First-principles data

Q: What does PBE0-1/3 give for a Sn atom occupying an Al lattice site (SnAl) (site 1 of 3) in ordered In<sub>0.625</sub>Al<sub>0.375</sub>As (space group R3m) (1 in 9)?
A: The theoretical widest gap near the Fermi level is 0.663 eV and the theoretical gap between filled and empty levels is 0.000 eV.

Task: estimate the HISS result for Fr2PtH2 (space group I4/mmm).
Answer: theoretical widest gap near the Fermi level 2.179 eV and theoretical gap between filled and empty levels 2.179 eV

Q: What does HISS+SOC give for a sheet of HfSSe?
A: The theoretical widest gap near the Fermi level is 1.727 eV and the theoretical gap between filled and empty levels is 1.727 eV.

Task: estimate the SCAN0 result for a neutral S vacancy (site 2 of 2) in Zn7S3Te4 (space group Imm2) (28-atom cell).
Answer: theoretical widest gap near the Fermi level 2.471 eV and theoretical gap between filled and empty levels 2.471 eV